| Compound | Symmetry | Method | D_calc [g cm⁻³] | Energy above the lowest-energy combination of other phases [meV per atom] | Cohesive energy [eV/atom] | Total density of states (TDOS) at EF [per eV per atom] |
|---|---|---|---|---|---|---|
| N3TiW2 | R32, No. 155 | r²SCAN | 12.81 | 56 | 6.74 | 0.37 |